Computed values

With harmonic transition-state theory on optB88-vdW//rev-vdW-DF2, we obtain for the reaction chd* → cyclo[CH2CHCHCHCHCH]* + H* on Ru(0001) precovered with 0.6 cymene per nm² (1.59 nm² cell, chd: 1,3-cyclohexadiene, cymene: p-cymene) (remark: the same calculation in rev-vdW-DF2 missed its lab check on clean surfaces' barriers; any barrier to entering the layer is left out; may be too fast, as any rise to the separated fragments isn't counted) a log10(reaction probability per collision from the gas) at 300 °C, site blocking by the layer ignored of 0.0.